Simulation summary

Compound & Space group & System & Functional & Remark & Result \\
\hline
Ba2Ta2O7 & Imma & +1.2% shear strain between [001] and [010] & GW (G0W0 from HSE06) & - & computed band gap 4.9 eV \\
CaV2PdO8 & P-3 & - & HISS & - & computed smallest direct gap 4.257 eV \\
monoclinic indium aluminum nitride In$_3$AlN$_4$ & Pm & - & evGW0@r2SCAN & - & computed band gap 1.1 eV \\
CsGeO6I & P312 & - & DFT-PBEsol & - & static dielectric constant 8 \\
hexagonal magnesium zinc oxide Mg$_3$ZnO$_4$ & P$\bar{6}$m2 & +3% uniaxial strain along [11-20], other dimensions held & rigid-ion Morse (force field) & - & energy relative to the unstrained cell 5.301 meV/atom; uniaxial stress, positive in tension 4.939 GPa \\
Sn3SeS5 & P3m1 & +1.5% biaxial strain in the (0001) plane & HSE06+D3(BJ) & - & lowest optical phonon at the zone centre (negative if imaginary) 27.21 cm⁻¹ \\
tetragonal Mn-Ag-Zn-In compound MnAgZnIn & P4mm & -2.25% uniaxial strain along [110], other dimensions held & PET-OMat-S (machine-learned potential) & doubtful: it relaxed to a cell whose proportions differ from the given one's by over 8% & lowest optical phonon at the zone centre (negative if imaginary) 67.22 cm⁻¹ \\
monoclinic MgPSe$_2$Br & C2/m & - & PET-OMat-S (machine-learned potential) & - & formation energy -0.7 eV per atom \\
rhombohedral Al$_4$PAs$_2$Sb & R3m & +2% uniaxial strain along [0001] & PET-MAD-S 1.6 (machine-learned potential) & - & energy relative to the unstrained cell 3.432 meV/atom; uniaxial stress, positive in tension 2.346 GPa \\
tetragonal calcium zinc oxide CaZn$_3$O$_4$ & P$\bar{4}$m2 & - & DFT-PBEsol & - & elastic Debye temperature 320.8 K \\
hexagonal tantalum indium selenide TaInSe$_2$ & P$\bar{6}$m2 & - & DFT-HSE06 & - & density of states within about 0.2 eV of the Fermi level 0.353 states/eV per atom; mean Fermi velocity 5.833 10⁵ m/s \\
cubic Ba$_2$AlNbO$_6$ (barium aluminum niobate) & Fm$\bar{3}$m & at 3 GPa & DFT-HSE06 & - & computed band gap 4.5 eV \\